- rhombohedral LiNi₃O₆ (R3, rhombohedral): r²SCAN+U E_f -0.96 eV per atom